Within r2SCAN, the (110) surface of orthorhombic Ca₃Ga₂As₄ [#58] (terminated by As over Ga, Ca and As, from the bulk band edges) is found to have an electron affinity of 4.07 eV.